Calculated properties

Q: What does r²SCAN+rVV10 give for a Cl-on-S substitution (Cl<sub>S</sub>) (site 6 of 7) in Ag<sub>4</sub>CdGe<sub>2</sub>S<sub>7</sub> in Cc, monoclinic (1-in-14 replacement) (remark: doubtful)?
A: The theoretical largest energy gap near the Fermi level is 0.449 eV.

Task: estimate the hybrid DFT (HSE06) result for a Se-on-S substitution (Se<sub>S</sub>) (next to 3 Cd and 1 Mn) in Cd<sub>4</sub>MnS<sub>5</sub> in I-4, tetragonal (1-in-15 replacement).
Answer: theoretical largest energy gap near the Fermi level 1.915 eV, theoretical E<sub>LUMO</sub> − E<sub>HOMO</sub> 1.915 eV, net spin magnetic moment per cell 15 μ_B and maximum site-projected spin moment 4.454 μ_B